According to r2SCAN+D3(BJ), As2SSe2 [R-3m, #166] (-1.5% biaxial strain parallel to (0001)) has a calculated band gap Eg of 0.73 eV. As measured, unstrained As2SSe2 (amorphous) has an optical gap of 1.62 eV (298 K, glass; edge at 15% transmission, 0.178 cm thick (absorption about 8 cm-1), optical transmission). At the PBEsol+DMFT level, TiHg2Se2S2 [Fmm2, #42] shows a largest paramagnetic-state d-shell local moment at long times of 0.035 μ_B and a largest instantaneous d-shell moment m_inst of 1.481 μ_B. According to PET-MAD-S 1.6 (machine-learned potential), the Zr-Ga-Al compound ZrGa2Al [P4/mmm, #123] has a ΔHf of -0.51 eV per atom. At the hybrid DFT (HSE06) level, Sc3Cu2Al [P4/mmm] (on the lattice of Ti3Cu2Al) shows a density of states within about 0.2 eV of the Fermi energy of 0.547 states/eV per atom. At the DFT (PBEsol) level, HfNiBi [F-43m] (-3% biaxial strain in the (110) plane) shows a calculated band gap Eg of 0.00 eV. According to hybrid DFT (HSE06), the rubidium potassium gold arsenide RbKAuAs [Ama2, #40] has a lowest zone-centre optic mode frequency (negative when imaginary) of 43.05 cm-1. According to DFT (PBEsol), rock-salt SnSe [Fm-3m] (remark: without LO-TO splitting) has a top zone-centre optical mode of 38 cm-1. At the WC level, Zn3CdSe3Te [P3m1, #156] (uniaxial [11-20] strain of -0.75%) shows a strain energy of 0.154 meV/atom and a stress along the uniaxial loading direction (positive for tension) of -0.329 GPa. According to DFT (r2SCAN), CrFePt2 [I-4m2] has a calculated density of 14.52 g cm⁻³, an average nearest-neighbour interatomic distance of 2.687 Å, a unit-cell parameter a of 3.800 Å, a c-axis lattice parameter of 7.890 Å and a mean Cr-site bond distance (CN = 12) of 2.722 Å. At the hybrid DFT (HSE06) level, TiPtAl5 [P4/mmm] shows an average volume per atom of 16.3 Å³/atom. According to mBEEF, GdAg2Si2 [I4/mmm] has a calculated band gap Eg of 0.00 eV. According to DFT (r2SCAN), Ga2O3 [R-3] has a static εr of 13.9. In experiments on Ga2O3 (β, monoclinic, C2/m), the static permittivity is 10.